Calculated properties

Crystal, Functional, Remark, Result
α-Pt2Si(112)/orthorhombic InGaN2(100) [wurtzite (11-20)] contact, r2SCAN+rVV10 with HSE06 band edges, this method failed a lab check: a barrier's change between two metals on one substrate, n-type Schottky barrier 0.22 eV; p-type Schottky barrier 1.37 eV
NiSi on AlP(110), r2SCAN with HSE06 band edges, this method failed a lab check: a barrier's change between two contacts on one III–V crystal; this method failed a lab check: a barrier's change between two nitrides or other such compounds on Si or Ge, n-type Schottky barrier 0.62 eV; p-type Schottky barrier 1.64 eV
NaTl-type LiGa(100)/half-Heusler YPtSb(100) contact, r2SCAN+rVV10 with HSE06 band edges, this method failed a lab check: a barrier's change between two metals on one substrate, n-type Schottky barrier 0.74 eV; p-type Schottky barrier -0.10 eV
cubic LaSb(100)/scheelite CaWO4(001) contact, r2SCAN+rVV10 with HSE06 band edges, this method failed a lab check: a barrier's change between two metals on one substrate, n-type Schottky barrier 0.77 eV; p-type Schottky barrier 4.81 eV
a-ZrO2/GaAs heterojunction, r2SCAN with hybrid band edges, a learned potential made the glass; this method failed its lab check, conduction band offset ΔEc (positive if lower in the semiconductor) 1.472 eV; valence band offset ΔEv (positive if lower in the insulator) 2.744 eV
fcc Rh(110)/cubic ZnS(110) contact, r2SCAN+rVV10 with HSE06 band edges, this method failed a lab check: a barrier's change between two metals on one substrate, n-type Schottky barrier 1.54 eV; p-type Schottky barrier 1.87 eV
Pm-3m Ti3AlC(100) on Fd-3m ZnGa2O4(100), r2SCAN+rVV10 with HSE06 band edges, this method failed a lab check: a barrier's change between two metals on one substrate, n-type Schottky barrier -0.04 eV; p-type Schottky barrier 4.45 eV
ZrAg contact to c-BN(001), r2SCAN with HSE06 band edges, this method failed its lab check, n-type Schottky barrier 3.14 eV; p-type Schottky barrier 2.64 eV
MoSi2(001) contact on Si(110), HSE06, an idealized interface; the same calculation in r2SCAN failed its lab check, electron barrier height 0.70 eV; valence-band Schottky barrier 0.45 eV
rhombohedral As(0001)/hexagonal Si3N4(0001) contact, r2SCAN+rVV10 with HSE06 band edges, this method failed a lab check: a barrier's change between two metals on one substrate, n-type Schottky barrier 4.38 eV; p-type Schottky barrier 1.41 eV
orthorhombic CaAg(001)/tetragonal BaHfN2(001) contact, r2SCAN+rVV10 with HSE06 band edges, this method failed a lab check: a barrier's change between two metals on one substrate, n-type Schottky barrier 0.66 eV; p-type Schottky barrier 1.48 eV
wolframite-type MgWO4(−111)–Sb(0001) interface, r2SCAN+rVV10 with HSE06 band edges, -, n-type Schottky barrier 0.82 eV
thortveitite-type Y2Si2O7(111)–Ca(111) interface, r2SCAN+rVV10 with HSE06 band edges, -, n-type Schottky barrier 0.80 eV
I4/m Nb5Te4(100) on C2/c LuNbO4(010), r2SCAN+rVV10 with HSE06 band edges, this method failed a lab check: a barrier's change between two metals on one substrate, n-type Schottky barrier 0.81 eV; p-type Schottky barrier 4.39 eV
monoclinic MoO2(010)/tetragonal PbTiO3(100) contact, r2SCAN+rVV10 with HSE06 band edges, this method failed a lab check: a barrier's change between two metals on one substrate, n-type Schottky barrier 0.80 eV; p-type Schottky barrier 2.06 eV
Rh2Si contact to InGaP2(110), r2SCAN with HSE06 band edges, this method failed a lab check: a barrier's change between two contacts on one III–V crystal; this method failed a lab check: a barrier's change between two nitrides or other such compounds on Si or Ge, n-type Schottky barrier 0.58 eV; p-type Schottky barrier 1.15 eV